{"compound": "Zr2ZnN", "space_group": "No. 63", "method": "DFT (r2SCAN)", "surface energy of the most stable facet and termination in the N-rich limit [J m-2]": 1.66, "work function of the most stable termination of the lowest-energy surface in the N-rich limit [eV]": 4.67}
{"compound": "Ag(SO2)(AsF6)", "space_group": "No. 14", "method": "hybrid DFT (HSE06)", "calculated smallest direct band-gap energy Eg,dir [eV]": 4.33}